First-principles data

Within r2SCAN, Ba5Ga2As (I4/mcm) is found to have a ΔEf of -0.64 eV/atom.

Cr3SBr4Cl3 (P3m1) was studied in HSE06, where its largest absolute integrated magnetization in any Cr atomic sphere equals 2.85 μB and its largest absolute integrated magnetization in any S atomic sphere equals 0.19 μB.